Calculated properties

1. the aqueous cleavage of the Ge-H bond of GeH3-H by NH2O⁻, 3 further explicit waters, etchant at 1 mol/L, direct path with no adduct: LC-ωPBE-D3(BJ)/SMD//B3LYP-D4 (remark: this method missed its lab check) Gibbs energy of the reactant complex relative to the separated reactants (25 °C) 22.9 kJ/mol, Gibbs energy of the intermediate relative to the separated reactants (with the bond broken and a new group on the center, 25 °C) 121.0 kJ/mol, Gibbs energy of the second transition state relative to the separated reactants (H transfer, 25 °C) 124.9 kJ/mol, Gibbs energy of the product complex relative to the separated reactants (25 °C) 24.1 kJ/mol
2. the aqueous cleavage of the Ge-H bond of GeH(GeH3)2-H (a cluster model of germanium) by NH2O⁻, 3 further explicit waters, etchant at 1 mol/L, associative path: ωB97M-V/C-PCM//B3LYP-D4 (remark: this method missed its lab check) Gibbs energy of the reactant complex relative to the separated reactants (25 °C) 38.6 kJ/mol, Gibbs energy of the intermediate relative to the separated reactants (adduct, 25 °C) 61.1 kJ/mol, Gibbs energy of the second transition state relative to the separated reactants (Ge-H breaks and 2 H transfers, 25 °C) 114.8 kJ/mol, Gibbs energy of the product complex relative to the separated reactants (25 °C) 22.4 kJ/mol
3. HF-mediated aqueous cleavage, with H3O⁺, of the Si-Si bond of Si(OH)F-Si on a cage edge, in a ten-atom silicon cluster model capped with H mimicking a (100) face, associative reaction path, 1 M etchant as a preformed complex, 3 added explicit waters: LC-ωPBE-D3(BJ)/SMD//B3LYP-D4 (remark: this method missed its lab check) Gibbs energy of the reactant complex relative to the separated reactants (25 °C) 23.4 kJ/mol, Gibbs energy of the first transition state relative to the separated reactants (Si-F forms and H transfer, 25 °C) 53.6 kJ/mol, Gibbs energy of the first intermediate relative to the separated reactants (adduct, 25 °C) 37.7 kJ/mol, Gibbs energy of the second transition state relative to the separated reactants (Si-Si breaks and H transfer, 25 °C) 107.7 kJ/mol, Gibbs energy of the second intermediate relative to the separated reactants (with the bond broken and a new group on the center, 25 °C) 99.1 kJ/mol, Gibbs energy of the product complex relative to the separated reactants (25 °C) -69.4 kJ/mol
4. aqueous cleavage of the Si-H bond of Si(OH)-H on an edge of a ten-atom cage cut from silicon and capped with H, as on a (100) face (a cluster model of silicon) by water (helped by NH3), 3 additional explicit water molecules, 1 M etchant, associative mechanism: r2SCAN-D4/SMD//B3LYP-D4 (remark: this method missed its lab check) Gibbs energy of the reactant complex relative to the separated reactants (25 °C) 4.4 kJ/mol, Gibbs energy of the first transition state relative to the separated reactants (Si-O forms and H transfer, 25 °C) 37.8 kJ/mol, Gibbs energy of the first intermediate relative to the separated reactants (adduct, 25 °C) 32.0 kJ/mol, Gibbs energy of the second intermediate relative to the separated reactants (with the bond broken and a new group on the center, 25 °C) 36.6 kJ/mol, Gibbs energy of the third transition state relative to the separated reactants (H transfer, 25 °C) 32.4 kJ/mol, Gibbs energy of the product complex relative to the separated reactants (25 °C) -72.7 kJ/mol
5. Si–O bond scission in Si(CH3)2(OH)-OH, a molecular model of low-k organosilicate glass, via acidic hydrolysis with H3O⁺ in water, 3 additional explicit water molecules, 1 M etchant, associative mechanism: PBE0-D3(BJ)/SMD//B3LYP-D4 (remark: this method missed its lab check; probably too high, as the hydronium must stay beside the bond) Gibbs energy of the reactant complex relative to the separated reactants (25 °C) 23.0 kJ/mol, Gibbs energy of the intermediate relative to the separated reactants (adduct, 25 °C) 78.4 kJ/mol, Gibbs energy of the product complex relative to the separated reactants (25 °C) 22.2 kJ/mol
6. Si-O bond-breaking step in wet etching of SiO2 (modeled by the SiF3-OSiH3 cluster) by liquid water, extra explicit H2O: 2, medium: pure water, mechanism: associative: r2SCAN-D4/SMD//B3LYP-D4 (remark: this method missed its lab check) Gibbs energy of the reactant complex relative to the separated reactants (25 °C) 17.8 kJ/mol, Gibbs energy of the first intermediate relative to the separated reactants (adduct, 25 °C) 0.3 kJ/mol, Gibbs energy of the second transition state relative to the separated reactants (H transfer, 25 °C) 20.6 kJ/mol, Gibbs energy of the second intermediate relative to the separated reactants (adduct, 25 °C) 5.1 kJ/mol, Gibbs energy of the third transition state relative to the separated reactants (H transfer, 25 °C) 16.9 kJ/mol, Gibbs energy of the third intermediate relative to the separated reactants (adduct, 25 °C) 20.0 kJ/mol
7. the aqueous cleavage of the Si-N bond of Si(NH2)3-NHSiF3 (a cluster model of silicon nitride) by HF with H3O⁺, 3 further explicit waters, etchant at 1 mol/L, its parts already together, associative path: ωB97M-V/C-PCM//B3LYP-D4 (remark: this method missed its lab check) Gibbs energy of the reactant complex relative to the separated reactants (25 °C) -37.5 kJ/mol, Gibbs energy of the first intermediate relative to the separated reactants (adduct, 25 °C) -62.2 kJ/mol, Gibbs energy of the second intermediate relative to the separated reactants (adduct, 25 °C) -119.4 kJ/mol, Gibbs energy of the third transition state relative to the separated reactants (Si-O forms, 25 °C) -92.4 kJ/mol, Gibbs energy of the third intermediate relative to the separated reactants (adduct, 25 °C) -100.0 kJ/mol, Gibbs energy of the fourth transition state relative to the separated reactants (4 H transfers, 25 °C) -86.2 kJ/mol
8. reaction of the OH⁻ anion with AlCl2(H2O)–SbH2 (model compound for AlSb) that cleaves the Al–Sb linkage in water, 3 additional explicit water molecules, 1 M etchant, hydrolysis: r2SCAN-D4/SMD//B3LYP-D4 (remark: this method missed its lab check; includes the metal's uptake of water; the metal may hold too few waters) Gibbs energy of the reactant complex relative to the separated reactants (25 °C) -78.1 kJ/mol, Gibbs energy of the first transition state relative to the separated reactants (Al-Sb breaks, 25 °C) -56.8 kJ/mol, Gibbs energy of the intermediate relative to the separated reactants (with the bond broken and no new group other than water on the metal, 25 °C) -85.4 kJ/mol, Gibbs energy of the second transition state relative to the separated reactants (H transfer, 25 °C) -86.6 kJ/mol, Gibbs energy of the product complex relative to the separated reactants (25 °C) -150.1 kJ/mol
9. wet-etch step in which aqueous F⁻ with NH4⁺ cleaves the Si-Si bond of SiH2F-SiH3 (cluster model of Si), associative reaction path, 1 M etchant as a preformed complex, 3 added explicit waters: LC-ωPBE-D3(BJ)/SMD//B3LYP-D4 (remark: this method missed its lab check) Gibbs energy of the reactant complex relative to the separated reactants (25 °C) 23.9 kJ/mol, Gibbs energy of the first intermediate relative to the separated reactants (adduct, 25 °C) 0.7 kJ/mol, Gibbs energy of the second transition state relative to the separated reactants (Si-O forms and Si-Si breaks, 25 °C) 80.6 kJ/mol, Gibbs energy of the second intermediate relative to the separated reactants (with the bond broken and a new group on the center, 25 °C) 68.9 kJ/mol, Gibbs energy of the third transition state relative to the separated reactants (2 H transfers, 25 °C) 74.2 kJ/mol, Gibbs energy of the product complex relative to the separated reactants (25 °C) -94.8 kJ/mol
10. Si–Si bond rupture in aqueous medium with HF2⁻ as the etching species (silicon represented by the cluster SiH2(SiH3)–SiH3), associative path, 1 extra explicit water, 1 M etchant: r2SCAN-D4/SMD//B3LYP-D4 (remark: this method missed its lab check; with so few waters the separated reactants lie too high, so the etchant seems too reactive) Gibbs energy of the reactant complex relative to the separated reactants (25 °C) 32.8 kJ/mol, Gibbs energy of the first transition state relative to the separated reactants (Si-F forms, 25 °C) 65.1 kJ/mol, Gibbs energy of the intermediate relative to the separated reactants (adduct, 25 °C) 61.7 kJ/mol, Gibbs energy of the second transition state relative to the separated reactants (Si-Si breaks and 2 H transfers, 25 °C) 101.7 kJ/mol, Gibbs energy of the product complex relative to the separated reactants (25 °C) -53.2 kJ/mol
11. aqueous cleavage of the Si-H bond of SiH2(CH3)-H (a cluster model of hydrogen-rich SiC or SiCO) by water, direct reaction in pure water with 3 more waters included explicitly, no intermediate adduct: LC-ωPBE-D3(BJ)/SMD//B3LYP-D4 (remark: this method missed its lab check) Gibbs energy of the reactant complex relative to the separated reactants (25 °C) 17.4 kJ/mol, Gibbs energy of the transition state relative to the separated reactants (Si-O forms, Si-H breaks and 4 H transfers, 25 °C) 135.6 kJ/mol, Gibbs energy of the product complex relative to the separated reactants (25 °C) -45.9 kJ/mol
12. the aqueous cleavage of the Hf-O bond of Hf(OH)3-OHf(OH)3 (a cluster model of HfO2) by HF, 1 further explicit water, etchant at 1 mol/L, a path on which the metal first binds the new group: ωB97M-V/C-PCM//B3LYP-D4 (remark: this method missed its lab check; includes the metal's uptake of water; the metal may hold too few waters; forms with a further bridge, which can be much lower, were left out) Gibbs energy of the reactant complex relative to the separated reactants (25 °C) -30.6 kJ/mol, Gibbs energy of the first transition state relative to the separated reactants (Hf-F forms and H transfer, 25 °C) -21.8 kJ/mol, Gibbs energy of the first intermediate relative to the separated reactants (with the bond whole and a new group other than water on the metal, 25 °C) -109.1 kJ/mol, Gibbs energy of the second transition state relative to the separated reactants (H transfer, 25 °C) -66.1 kJ/mol, Gibbs energy of the second intermediate relative to the separated reactants (with the bond whole and a new group other than water on the metal, 25 °C) -106.7 kJ/mol, Gibbs energy of the third transition state relative to the separated reactants (Hf-O breaks, 25 °C) -31.4 kJ/mol
13. the aqueous cleavage of the Al-O bond of AlCl2(H2O)-OAl(OH)2(H2O) (a cluster model of Al2O3) by OH⁻, 3 further explicit waters, etchant at 1 mol/L, hydrolysis: LC-ωPBE-D3(BJ)/SMD//B3LYP-D4 (remark: this method missed its lab check; includes the metal's uptake of water; the metal may hold too few waters; forms with a further bridge, which can be much lower, were left out) Gibbs energy of the reactant complex relative to the separated reactants (25 °C) -63.7 kJ/mol, Gibbs energy of the transition state relative to the separated reactants (Al-O breaks, 25 °C) -39.7 kJ/mol, Gibbs energy of the product complex relative to the separated reactants (25 °C) -60.8 kJ/mol
14. rupture of the Si–N linkage upon OH⁻ attack on Si(NH2)3–NH2 (a molecular model of silicon nitride) in aqueous media, 2 additional explicit water molecules, 1 M etchant, associative mechanism: DLPNO-CCSD(T)/CBS//B3LYP-D4 plus ωB97M-V/SMD solvation (remark: this method missed its lab check) Gibbs energy of the reactant complex relative to the separated reactants (25 °C) 27.8 kJ/mol, Gibbs energy of the first transition state relative to the separated reactants (Si-O forms and H transfer, 25 °C) 73.7 kJ/mol, Gibbs energy of the first intermediate relative to the separated reactants (adduct, 25 °C) 38.8 kJ/mol, Gibbs energy of the second intermediate relative to the separated reactants (adduct, 25 °C) 25.8 kJ/mol, Gibbs energy of the third transition state relative to the separated reactants (Si-N breaks, 25 °C) 34.5 kJ/mol, Gibbs energy of the product complex relative to the separated reactants (25 °C) -32.5 kJ/mol
15. the aqueous cleavage of the Si-O bond of Si(CH3)(OH)2-OH (a cluster model of a low-k organosilicate) by acid hydrolysis with H3O⁺, 3 further explicit waters, etchant at 1 mol/L, associative path: PBE0-D3(BJ)/SMD//B3LYP-D4 (remark: this method missed its lab check; probably too high, as the hydronium must stay beside the bond) Gibbs energy of the reactant complex relative to the separated reactants (25 °C) 16.8 kJ/mol, Gibbs energy of the intermediate relative to the separated reactants (adduct, 25 °C) 80.5 kJ/mol, Gibbs energy of the product complex relative to the separated reactants (25 °C) 20.6 kJ/mol
16. the aqueous cleavage of the Si-O bond of SiH3-OH by water, 3 further explicit waters, in pure water, associative path: ωB97M-V/C-PCM//B3LYP-D4 (remark: this method missed its lab check) Gibbs energy of the reactant complex relative to the separated reactants (25 °C) 8.3 kJ/mol, Gibbs energy of the intermediate relative to the separated reactants (adduct, 25 °C) 101.2 kJ/mol, Gibbs energy of the product complex relative to the separated reactants (25 °C) 8.2 kJ/mol